Computed values

With scalar-relativistic r²SCAN, we obtain for an isolated pair of neutral F and Ti atoms (lowest electronic state found, the interaction energy over the bare nuclei's repulsion) (remark: not checked against measurements) a screening function (0.125 Å apart) of 0.433, a screening function (0.15 Å apart) of 0.380, a screening function (0.2 Å apart) of 0.292, a screening function (0.25 Å apart) of 0.227, a screening function (0.3 Å apart) of 0.181 and a screening function (0.35 Å apart) of 0.148.

With r²SCAN on HSE06 geometries, we obtain for B on Si's site next to a vacancy of Si in zinc-blende SiGe in F-43m (an ordered alloy, charge -1, spin 1, about Cs symmetry, nucleus: Ge with 3 Si at 2.42 to 2.43 Å, 3.54 Å from the atom with the most spin, mean of 2 alike) a net spin on the atom (in its Voronoi cell) of 0.306 electrons.